Ba2O5Se in P2_1/c, #14 / PBEsol / density 4.88 g/cm³ / energy above competing phases 14 meV/atom
Zr4HfC4 in I4/m, #87 / r2SCAN / density 7.54 g/cm³ / energy above competing phases 37 meV/atom / cohesive energy 7.56 eV/atom / states at Fermi level 0.24 per eV per atom
TaVMo2B4 in Cm / r2SCAN / mean surface energy of the equilibrium shape 3.141 J/m² / flatness of the equilibrium shape 1.01 / elongation of the equilibrium shape 1.07 / sphericity of the equilibrium shape 0.93 / formation energy of a 5 nm particle -0.447 eV per atom
PdBa3Sb2 in Pnma, #62 / r2SCAN+rVV10 / bulk modulus 33 GPa